At the r2SCAN ΔSCF level, a-In–Ga–Zn–O with cation ratio In:Ga:Zn = 4:1:1 (defect-free) (remark: such values missed their lab check; a learned potential made the glass) shows a change in the mean binding-energy difference O 1s less Ga 2p (relative to crystalline β-Ga2O3, mean over 4 quenched samples) of -0.41 eV, a change in the mean binding-energy difference O 1s less Ga 2p (relative to crystalline β-Ga2O3, lowest of 4 quenched samples) of -0.51 eV, a change in the mean binding-energy difference O 1s less Ga 2p (relative to crystalline β-Ga2O3, highest of 4 quenched samples) of -0.32 eV, a 1σ scatter of the shift in mean BE(O 1s) − mean BE(Ga 2p) over 4 quenched structures of 0.07 eV, a change in the mean binding-energy difference O 1s less In 3d (relative to crystalline In2O3, mean over 4 quenched samples) of 0.01 eV and a change in the mean binding-energy difference O 1s less In 3d (relative to crystalline In2O3, lowest of 4 quenched samples) of -0.09 eV.